First-principles data

r2SCAN+rVV10 predicts that the reaction Hf* + 4 F* + HBr(g) → Hf vacancy + HfF3Br(g) + HF(g) at a top Hf atom (originally bonded to 5 F and 1 O) on amorphous HfO2 surface with an F coverage of 6.7 nm⁻² (surface unit cell of 1.19 nm²) (remark: this method missed its lab check on which materials etch; one patch of a glass that a learned potential made; the surface is metastable, as it has a lower form) has an overall reaction energy, normalized per atom removed of 4.49 eV.
ωB97M-V//r2SCAN+rVV10 predicts that the reaction Al* + 3 F* + 2 Al(CH3)3(g) → Al vacancy + 3 AlF(CH3)2(g) at a top Al atom (originally bonded to 5 F) on α-AlF3(01-12), five-coordinated site (surface unit cell of 1.92 nm²) (remark: r2SCAN+rVV10 missed its lab check on which materials etch) has an overall reaction energy, normalized per atom removed of 4.90 eV.
HSE06-D3(BJ)//r2SCAN+rVV10 gives the reaction Al* + 3 HCl(g) + CO(g) → Al vacancy holding 3 H + AlCl3(CO)(g) at a top Al atom (originally bonded to 3 O) on clean surface of amorphous Al2O3 (surface unit cell of 1.11 nm²) (remark: not checked against measurements; one patch of a glass that a learned potential made) an overall reaction energy, normalized per atom removed of -2.60 eV.
ωB97M-V//r2SCAN+rVV10 gives the reaction Hf* + 4 F* + 2 SiH4(g) → Hf vacancy + HfH2F2(g) + 2 SiH3F(g) at a top Hf atom (originally bonded to 6 F) on HfF4(100) facet (surface unit cell of 1.52 nm²) (remark: r2SCAN+rVV10 missed its lab check on which materials etch) an overall reaction energy, normalized per atom removed of 5.67 eV.
RPBE//r2SCAN+rVV10 gives the etch reaction HfF4(s) + HI(g) → HfF3I(g) + HF(g) of solid HfF4 in C2/c (remark: only r2SCAN+rVV10 has a lab check's verdict) an overall reaction energy, normalized per atom removed of 0.83 eV.